DFT results

Q: What does Boltzmann equation in r2SCAN give for TaNbO4 (C2/m)?
A: The wave-like tunneling fraction of the lattice thermal conductivity at 300 K calculated with r2SCAN is 2.00 %, the lattice thermal conductivity anisotropy ratio κ_max/κ_min at 300 K (BTE, r2SCAN) is 1.65, the worst-direction phonon thermal conductivity kph at 300 K (Boltzmann transport, r2SCAN) is 8.97 W m-1 K-1, the mean fractional phonon linewidth ⟨Γ/ω⟩ at T = 300 K from r²SCAN is 1.1 % and the lattice thermal conductivity (κxx + κyy + κzz)/3 at 300 K (r2SCAN, BTE) is 11.29 W m-1 K-1.

Task: estimate the Boltzmann equation in r2SCAN result for rhombohedral calcium iron nitride (Ca₆FeN₅) (#161).
Answer: wave-like tunneling fraction of the lattice thermal conductivity at 300 K calculated with r2SCAN 32 % and mean fractional phonon linewidth ⟨Γ/ω⟩ at T = 300 K from r²SCAN 4.6 %

Q: What does Boltzmann equation in r2SCAN give for monoclinic ordered ZnTe₀.₅S₀.₅ (#8)?
A: The wave-like tunneling fraction of the lattice thermal conductivity at 300 K calculated with r2SCAN is 1.00 %, the lattice thermal conductivity anisotropy ratio κ_max/κ_min at 300 K (BTE, r2SCAN) is 1.27, the worst-direction phonon thermal conductivity kph at 300 K (Boltzmann transport, r2SCAN) is 9.62 W m-1 K-1, the mean fractional phonon linewidth ⟨Γ/ω⟩ at T = 300 K from r²SCAN is 1.7 % and the lattice thermal conductivity (κxx + κyy + κzz)/3 at 300 K (r2SCAN, BTE) is 10.90 W m-1 K-1.

Q: What does Boltzmann equation in r2SCAN give for hexagonal molybdenum nitride (MoN₂) (#187)?
A: The wave-like tunneling fraction of the lattice thermal conductivity at 300 K calculated with r2SCAN is 0.00 %, the lattice thermal conductivity anisotropy ratio κ_max/κ_min at 300 K (BTE, r2SCAN) is 1.26, the worst-direction phonon thermal conductivity kph at 300 K (Boltzmann transport, r2SCAN) is 143.20 W m-1 K-1, the mean fractional phonon linewidth ⟨Γ/ω⟩ at T = 300 K from r²SCAN is 0.2 % and the lattice thermal conductivity (κxx + κyy + κzz)/3 at 300 K (r2SCAN, BTE) is 155.81 W m-1 K-1.

Q: What does Boltzmann equation in r2SCAN give for monoclinic Cd1 Cu2 Ge1 S2 Se2 (#5)?
A: The wave-like tunneling fraction of the lattice thermal conductivity at 300 K calculated with r2SCAN is 3.00 %, the lattice thermal conductivity anisotropy ratio κ_max/κ_min at 300 K (BTE, r2SCAN) is 1.12, the worst-direction phonon thermal conductivity kph at 300 K (Boltzmann transport, r2SCAN) is 3.53 W m-1 K-1, the mean fractional phonon linewidth ⟨Γ/ω⟩ at T = 300 K from r²SCAN is 3.3 % and the lattice thermal conductivity (κxx + κyy + κzz)/3 at 300 K (r2SCAN, BTE) is 3.75 W m-1 K-1.

Q: What does Boltzmann equation in r2SCAN give for monoclinic Ag2 O3 Si1 (#14)?
A: The wave-like tunneling fraction of the lattice thermal conductivity at 300 K calculated with r2SCAN is 31 %, the lattice thermal conductivity anisotropy ratio κ_max/κ_min at 300 K (BTE, r2SCAN) is 2.84, the worst-direction phonon thermal conductivity kph at 300 K (Boltzmann transport, r2SCAN) is 0.68 W m-1 K-1, the mean fractional phonon linewidth ⟨Γ/ω⟩ at T = 300 K from r²SCAN is 4.8 % and the lattice thermal conductivity (κxx + κyy + κzz)/3 at 300 K (r2SCAN, BTE) is 1.36 W m-1 K-1.

Task: estimate the Boltzmann equation in r2SCAN result for monoclinic Hf1 O6 Si2 (#15).
Answer: wave-like tunneling fraction of the lattice thermal conductivity at 300 K calculated with r2SCAN 3.00 %, lattice thermal conductivity anisotropy ratio κ_max/κ_min at 300 K (BTE, r2SCAN) 1.60, worst-direction phonon thermal conductivity kph at 300 K (Boltzmann transport, r2SCAN) 8.45 W m-1 K-1, mean fractional phonon linewidth ⟨Γ/ω⟩ at T = 300 K from r²SCAN 1.1 % and lattice thermal conductivity (κxx + κyy + κzz)/3 at 300 K (r2SCAN, BTE) 10.44 W m-1 K-1

Q: What does Boltzmann equation in r2SCAN give for Cs5GeSbAs2 (Pnma)?
A: The wave-like tunneling fraction of the lattice thermal conductivity at 300 K calculated with r2SCAN is 52 %, the lattice thermal conductivity anisotropy ratio κ_max/κ_min at 300 K (BTE, r2SCAN) is 1.72, the worst-direction phonon thermal conductivity kph at 300 K (Boltzmann transport, r2SCAN) is 0.16 W m-1 K-1, the mean fractional phonon linewidth ⟨Γ/ω⟩ at T = 300 K from r²SCAN is 7.0 % and the lattice thermal conductivity (κxx + κyy + κzz)/3 at 300 K (r2SCAN, BTE) is 0.22 W m-1 K-1.